Ti4Cr4CN3 (space group I4mm)
functional: r²SCAN
density of states N(E) averaged over approximately E_F ± 0.4 eV: 0.504 states/eV per atom
maximum zone-centre phonon frequency ω_max of the modelled cell: 665.6 cm^-1
formation energy referenced to the P4/nmm phases of TiCrN and TiCrC: -0.903 meV atom⁻¹

PdAuAgIn (space group I4̄m2), biaxially strained by -3.6% in the (100) plane, cell otherwise fixed
functional: GGA-PBEsol
remark: without LO-TO splitting
highest-frequency Γ mode without LO–TO splitting: 207 cm^-1

BaMnWO₆ (space group P312), [112̄0] axis strained uniaxially by -2%
functional: PBEsol+DMFT
calculated energy band gap: 2.53 eV

MgYAl (space group P6₃/mmc)
functional: r²SCAN
formation energy per atom: -0.34 eV/atom